Calculated properties

[MVS] Hg3ZnSTe3 [R3m]: calculated band gap = 1.20 eV
[LDA] ordered Sn0.5Ge0.5Se0.5Te0.5 [P4mm], at 3 gigapascals: volume = 24.8 Å³ per atom
[r²SCAN] CdGeAsP [I2_12_12_1]: volume = 23.8 Å³ per atom
[r²SCAN] Li2Ga2Se3Te [C2], -1% biaxial strain in the (010) plane: static dielectric constant = 8.4
[PBEsol0] LiZn2ScSe4 [I-42m], at 1 gigapascals: calculated band gap = 3.91 eV
[RPA@PBEsol] ScIr2Ga [Fm-3m] (remark: doubtful: it includes the strain energy of another functional's geometry): formation energy = -0.84 eV per atom
[HSE06] Ba2CuAuO4 [P4/mmm]: density of states within about 0.2 eV of the Fermi level = 0.310 states/eV per atom, shear modulus (Hill average) = 28.83 GPa, Young's modulus (Hill average) = 70.15 GPa, elastic constant C11 = 81.30 GPa, elastic constant C12 = 0.72 GPa, elastic constant C13 = 26.15 GPa
[TPSS] ordered In0.5Al0.5MoO4 [P-3m1], (0001) biaxial strain, ε = +0.5%: calculated band gap = 3.31 eV